{"formula": "tetragonal YAgAs2", "sg": "I4/mmm", "xc": "r²SCAN", "reflectivity for light of wavelength 450 nm [%]": 44, "reflectivity for light of wavelength 550 nm [%]": 46, "reflectivity for light of wavelength 633 nm [%]": 48, "reflectivity for light of wavelength 650 nm [%]": 48}
{"formula": "monoclinic KNaCoO3", "sg": "C2/c", "xc": "r2SCAN+U", "hole effective mass at 14° from the normal to the ab plane [m_e]": 2.2, "mh* (14° from a) [m_e]": 8.7, "hole effective mass along the b axis [m_e]": 36}